First-principles data

Crystal, Case, Method, Remark, Result
Sc_Al at the 180° domain wall parallel to (11-20) in hexagonal wurtzite AlN, "armchair inversion domain wall, charge state q = 0, areal defect density 1/(107 Å²), flat-wall motion", PBEsol on r2SCAN+rVV10 geometries, not checked against measurements, barrier for the wall to step through the defect (easier direction) 1.711 eV; barrier for the wall to step through the defect (harder direction) 1.711 eV; highest overall climb for the wall to pass the defect (easier direction) 1.959 eV; highest overall climb for the wall to pass the defect (harder direction) 1.960 eV; barrier for the same area of wall without the defect 1.873 eV
non-crystalline In–Ga–Zn oxide with [In]:[Ga]:[Zn] = 1:1:4, "H atom (of a hydroxyl; nearest O at 1.003 and 1.73 Å; its O has Zn at 2.03 Å (which has 4 O), Zn at 2.05 Å (4 O), Zn at 2.10 Å (4 O)) at interstitial H (charge -1; as a hydroxyl; nearest metals Zn at 2.5 Å, Zn at 2.5 Å, Zn at 2.5 Å, Zn at 2.6 Å and Zn at 3.1 Å)", r2SCAN, "such values missed their lab check, which had only other elements; a learned potential made the glass; metals trap two of the electrons, and in HSE06 such forms are almost never as stable as charge +1", quadrupole coupling C_Q of ²H 0.187 MHz; field-gradient asymmetry η 0.03
gaseous SiH3Br, name: bromosilane, B2GP-PLYP-D3(BJ)//ωB97X-D3(BJ), -, vertical ionization energy 10.82 eV; adiabatic ionization energy 10.49 eV
interstitial H in a stack of amorphous HfO2 and amorphous SiO2 between TiN(001) electrodes with 1.7 more O per nm², "1.0 Å from the electrode's outer plane at interface 1 (with the amorphous HfO2), 8.6×10¹³ per cm²", r2SCAN, one site in one model, "number of Bader electrons that the electrode gains from the defect 0.36; length of the H atom's shortest bond, to N 1.02 Å; Bader charge of the H atom 0.42 e"